## Zr-O cleavage reaction in the wet etch of Zr silicate by aqueous HF<sub>2</sub>⁻ (model cluster ZrF<sub>3</sub>-OSi(OH)<sub>3</sub>), 3 extra explicit H2O, [etchant] = 1 M, incoming ligand coordinates to the metal first
LC-ωPBE-D3(BJ)/SMD//B3LYP-D4 results
remark: this method missed its lab check; in ωB97M-V/SMD it lies below a neighboring minimum, so is no barrier from that side; includes the metal's uptake of water; the metal may hold too few waters; forms with a further bridge, which can be much lower, were left out
TS3 free energy referenced to the free reactants (H transfer, 25 °C): -114.8 kJ/mol

## bixbyite In<sub>2</sub>O<sub>3</sub>, Hg<sub>In</sub> defect, charge 0, spin 1/2, on the In site with 6 O at a mean 2.19 Å, about C2 symmetry, nucleus: In with 6 O at 2.14 to 2.23 Å, 4.35 Å from the atom with the most spin, mean of 2 alike
hybrid DFT (HSE06) results
e²Qq/h of ¹¹⁵In: -138 MHz
EFG asymmetry parameter η: 0.82
∫(ρ↑ − ρ↓) dV over the atom's Voronoi cell: -0.002 electrons
local s-channel spin population (PAW-sphere projection): -0.001 electrons
local p-channel spin population (PAW-sphere projection): -0.001 electrons

## Cl-for-O substitution in amorphous In-Zn oxide with 1 In to every 3 Zn, on a fourfold-coordinated O site with Zn neighbors at 1.92, 1.96, 1.99 and 2.02 Å in the defect-free host
HSE06 (relaxed in HSE06) results
remark: a learned potential made the glass; not checked against measurements; one site in one model
Fermi level, counted upwards from the conduction band minimum, at which the ion takes two electrons and parts into a neutral O vacancy and a distant ion (charge +1): 1.18 eV

## bare Mo(110), C atom (bonded to 3 H and N; one of 4 alike) of intact adsorbed Hf(NEtMe)4, coverage 0.65 per nm²
PBEsol ΔSCF on r²SCAN+rVV10 geometries results
remark: not checked against measurements
core-level C 1s binding-energy shift (relative to C bonded to 3 H and N in gaseous Hf(NEtMe)4, a mean over 4 such atoms, after adding the adsorbate-free surface's work function): -0.54 eV

## ScAl (space group Pm-3m), Li<sub>Sc</sub> defect, chemical potentials bounded by the elemental phases or spontaneous vacancy formation, competing compounds not considered
DFT (r2SCAN) results
remark: not checked against measurements
solution energy of Li under Sc-rich conditions, relative to bulk Li: 0.56 eV
solution energy of Li under Al-rich conditions, relative to bulk Li: -0.42 eV

## decomposition of surface-bound IrH(PF<sub>3</sub>)<sub>4</sub> to surface-bound Ir(PF<sub>3</sub>)<sub>4</sub> and H on Ir(111) with 5.0 coadsorbed O atoms per nm², 1.61 nm² of surface per periodic cell
r²SCAN+rVV10//rev-vdW-DF2 results
remark: this method puts whole depositions too far uphill; a pose with a barely broken bond is lower; an adsorbed state may be short-lived
ΔE<sub>rxn</sub> (species adsorbed separately): -0.75 eV

## Ti<sub>3</sub>SiC<sub>2</sub> (space group P6<sub>3</sub>/mmc), Au<sub>Si</sub> defect
PBEsol on r²SCAN geometries results
remark: not checked against measurements
heat of solution of gold (references: bulk Au and bulk Si): 1.00 eV

## m-HfO<sub>2</sub>, Ba<sub>Hf</sub>-Ta<sub>Hf</sub> complex, spin-polarized, total moment 0 μB at charge state -1 and 1 μB at charge state -2
HISS results
remark: the host also self-traps holes; such values missed their lab check
vertical emission energy for recombination of a valence band hole with the defect in charge state -2: 4.50 eV

## short-circuited capacitor of tetragonal P4mm PbTiO<sub>3</sub>(001) with VN(001) electrodes, 16 cation planes thick, ending in TiO2 below and PbO above, rock-salt VN strained to fit the film, abrupt single-domain model, polarized away from the top interface
PBEsol on r²SCAN+rVV10 geometries results
remark: not checked against measurements; the electrode is strained by up to 5.3%; sensitive to the k-mesh; carriers spilled into the film in r2SCAN+rVV10, so barriers and fields reflect a pinned band edge, not the interface
out-of-plane E-field in the film (negative if depolarizing): -0.3 MV/cm

## interstitial N<sub>2</sub> molecule in a-InGaZnO of composition In:Ga:Zn = 2:2:1, relative to N<sub>2</sub> in the gas phase, for E<sub>F</sub> at the conduction band minimum
DFT (r2SCAN) results
remark: a learned potential made the glass; not checked against measurements; without dispersion
formation energy SD over void-adjacent sites (net charge 0): 0.44 eV

## amorphous Si4O5N2, reaction Si-O + HBr → Si-Br + H-O of one molecule with one Si-O bond, at one 1.64 Å bond picked as typical, with the attacked Si bonded to 3 O and 1 N, and the leaving O to 2 Si at an angle of 117° to the bond
PBE0-D3(BJ) on r²SCAN+rVV10 geometries results
remark: barely checked against measurements; a learned potential made the glass; probably about 0.2 eV too low, to judge by coupled cluster on molecules
reaction barrier measured from the free molecule and the empty glass: 2.24 eV
E<sub>a</sub> (from the molecule's lowest state next to the bond): 0.97 eV

## amorphous SiO2 with 4.1 OH per nm², reaction O-H* + O-Pd(hfac)* → (O)2Pd* + Hhfac (later ligand exchange; following O-H* + Pd(hfac)2 → O-Pd(hfac)* + Hhfac; the grafted Pd is bonded to one O and one OH of the surface), 1.45 nm² cell
HSE06-D3(BJ)//r²SCAN+rVV10 results
remark: one patch of a glass that a learned potential made
computed HOMO–LUMO gap of the thin slab before reaction (including surface states): 3.99 eV
highest occupied level of the slab relative to the vacuum level before the reaction: -7.55 eV
slab ε<sub>LUMO</sub> referenced to the vacuum level (before reaction): -3.56 eV
computed thin-slab band gap with surface states for the activated complex: 3.31 eV

## dissociation of adsorbed CH<sub>2</sub>C into CHC* and H* on Al-terminated NiAl(100)
rev-vdW-DF2 results
remark: not checked against measurements
ΔE<sub>rxn</sub> (species adsorbed separately): -0.05 eV

## HfZrO4 (space group Pc), C on O's site next to Si on Hf's site, polar orthorhombic phase, Hf and Zr in alternate (001) planes, charge -1, spin 1/2, on the O site with 2 Hf and 2 Zr at a mean 2.19 Å, about C1 symmetry, nucleus: Hf with 6 O at 2.04 to 2.36 Å and 1 C at 2.35 Å, 2.35 Å from the atom with the most spin
DD-PBE0 on HSE06 geometries results
remark: this charge is never the stable one
∫(ρ↑ − ρ↓) dV over the atom's Voronoi cell: 0.040 electrons

## rutile (TiO<sub>2</sub>), Au<sub>Ti</sub> defect, spin-polarized, total moment 1 μB at charge state -2 and 0 μB at charge state -3, not the lowest-energy structure but a metastable one at charge state -2
DD-r²SCAN results
remark: depends on the cell's size; a lower state was found; such values missed their lab check
relaxation energy in charge state -2, from the equilibrium geometry of charge state -3: 0.71 eV
HR factor, q = -2, starting at the q = -3 geometry: 15
effective phonon frequency ħΩ for charge state -2 in the -2/-3 configuration coordinate diagram: 37 meV
relaxation energy in charge state -3, from the equilibrium geometry of charge state -2: 0.64 eV
HR factor, q = -3, starting at the q = -2 geometry: 15
effective phonon frequency ħΩ for charge state -3 in the -2/-3 configuration coordinate diagram: 30 meV

## GaN, Li<sub>Ga</sub>-Zn<sub>Ga</sub> complex, spin-polarized, total moment 1 μB at charge state 0 and 2 μB at charge state -1, not the lowest-energy structure but a metastable one at charge state -1
DFT (r2SCAN) results
remark: the spin is unsure; such barriers missed their lab check, and real ones can be far lower
classical activation energy for electron capture at charge 0, from the CC diagram: 0.17 eV
hole capture barrier E<sub>b</sub> (classical, CCD, initial charge state q = -1): 0.70 eV

## perovskite NaTaO3, (001) film at +2% biaxial strain, space group P1, pseudocubic axes a ≤ b, single domain at 0 K and fixed strain
r²SCAN+rVV10 with PBEsol's Born charges and ε∞ results
remark: this method missed its lab check; the cell is polar, so this may be a frozen ferroelectric's response; the soft mode is very sensitive to the pseudopotentials
large-signal ε<sub>r</sub> (E ⊥ film plane, ±1 MV/cm): 70.8
P<sub>ind</sub> normal to the film (E = 1 MV/cm, stiffer sense): 5.82 μC/cm2
energy density ∫E dP on charging to 1 MV/cm in the stiffer of the two out-of-plane directions: 2.88 J/cm³

## intermediate of the gas-phase ligand exchange Co(acac)2 + BCl3 → Co(acac)Cl + BCl2OC(CH3)(CHC(CH3)(O)), quartet, with both the old and the new bonds; acac: acetylacetonate
ωB97M-V//ωB97X-D3(BJ) results
remark: not checked against measurements
enthalpy relative to the separated reactants at 298 K: -91.9 kJ/mol

## α-Al2O3 (space group R-3c), Mn on Al's site, charge -1, spin 5/2, about C3 symmetry, nucleus: Al with 6 O at 1.85 to 1.99 Å, 3.41 Å from the atom with the most spin, mean of 3 alike
PBEsol on HSE06 geometries results
²⁷Al C<sub>Q</sub>: -5.21 MHz
∫(ρ↑ − ρ↓) dV over the atom's Voronoi cell: 0.004 electrons

## zinc-blende SiGe, Ga<sub>Si</sub>-H<sub>i</sub> complex, ordered-alloy cell, spin magnetization 1 μB with defect charge -1 and 0 μB with defect charge -2, defect charge -1 taken in a metastable atomic arrangement
HSE06 + one-dimensional multiphonon theory results
remark: one charge is never the lowest (negative U); the pair isn't bound at some charges; depends on the cell's size; from an extrapolated curve; other routes probably dominate; such values missed their lab check badly, and real capture can be far faster
hole-capture cross section of the -2 charge state at 300 K, direct multiphonon process: 6.3e-18 cm²
hole-capture cross section of the -2 charge state at 150 K, direct multiphonon process: 1.4e-19 cm²
hole-capture cross section of the -2 charge state at 450 K, direct multiphonon process: 7.1e-17 cm²
nonradiative hole capture coefficient at 300 K, direct multiphonon emission, for a centre initially in charge state -2: 1.1e-10 cm³/s
apparent activation energy E<sub>σ</sub> for hole capture at charge -2, from the cross-section near 300 K: 0.16 eV

## wurtzite AlN (space group P63mc), B on Al's site next to C on N's site, charge +2, spin 1/2, about Cs symmetry, nucleus: N with 1 C at 1.53 Å and 3 Al at 1.88 to 2.02 Å, 1.53 Å from the atom with the most spin
r²SCAN on HSE06 geometries results
quadrupolar coupling constant C<sub>Q</sub> for nitrogen-14: 3.67 MHz
∫(ρ↑ − ρ↓) dV over the atom's Voronoi cell: 0.074 electrons

## bulk GaSb (F-43m) in which 1.56% of the gallium sites are occupied by zinc (impurity density 2.7×10²⁰ cm⁻³), periodic impurity array (q = 0), undoped r2SCAN+rVV10 latt. params., w/o SOC
TASK on r²SCAN geometries results
remark: not checked against measurements
E<sub>VBM</sub> − E<sub>F</sub> of the pure host at equal hole concentration with a homogeneous compensating background charge: 0.175 eV

## uncoated RuO<sub>2</sub>(110) substrate, ordered monolayer of the carboxylic acid C7H6O2 (R-COOH → RCOO* + H*, R = phenyl, H* on a surface anion)
BEEF-vdW on rev-vdW-DF2 geometries results
remark: this kind of calculation missed its lab check; r2SCAN+rVV10's magnetism here may be an artefact; at one density or more, not every molecule is bonded to the surface; at one density or more, protons moved, so the layer isn't quite the equation's product; at one density or more, without spin, though the layer may be magnetic
coverage Γ of lowest E per molecule (tested at 2.55, 3.4 and 5.1): 2.55 molecules/nm²

## cubic Y<sub>2</sub>O<sub>3</sub> (space group Ia-3), Cu<sub>Y</sub> defect, charge 0, spin 1, on the Y site with 6 O at a mean 2.28 Å, about S6 symmetry, nucleus: Y with 6 O at 2.24 to 2.33 Å, 3.97 Å from the atom with the most spin, mean of 6 alike
hybrid DFT (HSE06) results
remark: hardly checked against measurements for such a metal; the isotropic part lacks core polarization
A<sub>iso</sub>(⁸⁹Y): -1.14 MHz
⁸⁹Y dipolar hyperfine coupling constant T (A∥ = A<sub>iso</sub> + 2T): -0.38 MHz

## indium zinc oxide (amorphous, 2 In per 1 Zn), O atom (bonded to 3 In and 1 Zn; 2.74 Å from the defect) at an O vacancy with one H 2.5 Å away (charge -1; as H on metal; the missing O was bonded to 4 In; the metals nearest to the vacant site are In at 1.6 Å, In at 1.9 Å, In at 2.4 Å, In at 2.6 Å and Zn at 3.6 Å)
LAK on r²SCAN geometries results
remark: such values missed their lab check; a learned potential made the glass; it may ionize in a larger cell; metals trap two of the electrons, and in HSE06 such forms are almost never as stable as charge +1
¹⁷O C_Q: -2.92 MHz

## nitrogen vacancy with an added fluorine atom near the interface of Si<sub>3</sub>N<sub>4</sub> deposited on the polar faces of GaN, GaN(0001)/a-Si<sub>3</sub>N<sub>4</sub>, Ga face, interface 1, distance 3.4 Å into a-Si<sub>3</sub>N<sub>4</sub>
TASK results
remark: one site in one model; the same calculation in HSE06 missed its lab check
+2/0 CTL relative to the GaN VBM: 1.85 eV

## C (space group Fd-3m), Pd<sub>C</sub> defect, charge 0, spin 1, about C3v symmetry, nucleus: C with 4 C at 1.51 to 1.56 Å and 1 Pd at 2.49 Å, 2.49 Å from the atom with the most spin, mean of 3 alike
r²SCAN on HSE06 geometries results
remark: in a test radical the isotropic part was over 25% off the all-electron value
isotropic HFCC for ¹³C: -6.66 MHz
axial component b of the carbon-13 hyperfine tensor (A∥ = a + 2b): 0.41 MHz

## ZnInGaO4 (space group R3m), Ti on Zn's site, ordered model, charge +2
PBEsol (partly with r²SCAN force constants) + T-matrix results
remark: not checked against measurements; the defect's scattering is probably a little low; a charged defect's resonance can depend on the cell's size; the real, disordered material conducts heat much less well
frequency of the lowest phonon-scattering resonance, sharp or broad, determined from scattering phase shifts: 2.4 THz

## MgZn7Se8 (space group F-43m), Bi on Zn's site, an ordered alloy, on the 4b site with 4 Se neighbours at a mean 2.47 Å, with the pure elements as reservoirs
r²SCAN with HSE06 band edges results
remark: not checked against measurements
formation energy with the Fermi level at midgap: 2.11 eV
thermodynamically stable charge state at E<sub>F</sub> = E<sub>VBM</sub> + E<sub>g</sub>/2: 1 e

## amorphous In-Zn oxide (In:Zn = 1:2), O atom (bonded to 2 In and 2 Zn; 3.64 Å from the defect) at interstitial H (charge -1; as H on metal; nearest metals Zn at 1.6 Å, Zn at 1.7 Å, In at 2.8 Å, Zn at 2.8 Å and Zn at 3.3 Å)
LAK on r²SCAN geometries results
remark: such values missed their lab check; a learned potential made the glass; usually not the lowest form at this charge
¹⁷O C_Q: -1.65 MHz

## amorphous In-Ga-Zn oxide (In:Ga:Zn = 4:1:1), O atom (neighbours In at 2.09 Å (which has 5 O), In at 2.10 Å (5 O), In at 2.13 Å (5 O), In at 2.26 Å (5 O); 2.72 Å from the defect) at an O vacancy (charge 0; the missing O was bonded to 3 In and 2 Zn; nearest metals In at 1.5 Å, In at 2.3 Å, In at 2.4 Å, Zn at 2.4 Å and Zn at 2.5 Å)
r²SCAN ΔSCF results
remark: not checked against measurements; a learned potential made the glass
O 1s XPS binding energy shift vs. the mean over O atoms in the defect-free film: 0.55 eV

## orthorhombic Sb2Se3 (space group Pnma), interstitial O
DD-RSH-CAM results
r<sub>min</sub>(O–Se), charge state q = +2: 1.79 angstrom
r<sub>min</sub>(O–Se), charge state q = 0: 1.76 angstrom
r<sub>min</sub>(O–Sb), charge state q = -2: 2.07 angstrom